DFT results

| Crystal | Symmetry | System | Theory | Remark | Formation energy [eV] |
|---|---|---|---|---|---|
| Ca2Zn3InGa4 | P-4m2 | neutral Ca monovacancy, 30-atom cell, from the pure elements | DFT (r2SCAN) | - | 3.04 |
| Sr3RhIn3Sn2 | P31m | neutral Sr monovacancy, 27-atom cell, from the pure elements | DFT (r2SCAN) | - | 3.10 |
| LaYGaAl | F-43m | neutral Al monovacancy, 32-atom cell, from the pure elements | PET-OMat-S (machine-learned potential) | - | 0.91 |
| HfTaS2Te2 | P3m1 | neutral antisite Ta on the Te sublattice (next to 3 Ta), 24-atom cell, from the pure elements | r2SCAN+rVV10 | doubtful: it includes the strain energy of another functional's geometry | 3.09 |